Calculated properties

N_O point defect close to the interface of amorphous HfO₂ on amorphous InGaZn₄O₇, distance from interface 1 into the amorphous InGaZn₄O₇: 6.7 Å / HSE06 hybrid DFT (remark: one site in one model; the glass itself may hold the carrier; includes a wider rearrangement of the stack; an unsure charge correction; its depth differs with its charge; this method missed its lab check) / trap energy ET − EV for the +5/-1 transition, with respect to the a-InGaZn₄O₇ valence band: 1.89 eV
TaO(OH)₂–OTaO(OH)₂ + H₃O⁺(aq) (Ta–O acid hydrolysis, Ta₂O₅ cluster model), 1 M etchant, +4 explicit H2O, hydrolytic cleavage / r2SCAN-D4/SMD//B3LYP-D4 (remark: this method missed its lab check; includes the metal's uptake of water; the metal may hold too few waters; forms with a further bridge, which can be much lower, were left out) / G(reactant complex) − G(separated reactants) at 25 °C: -109.8 kJ mol⁻¹ / transition-state Gibbs energy with respect to the separated reactants (Ta–O scission, 25 °C): -46.1 kJ mol⁻¹ / Gibbs free energy of the product complex relative to the separated reactants at 25 °C: -75.3 kJ mol⁻¹